{"formula": "ZnFeNa₂As₂", "sg": "P-4m2", "xc": "GGA-PBEsol", "remark": "not the ground state", "lattice constant a [Å]": 3.975, "lattice parameter c [Å]": 7.151}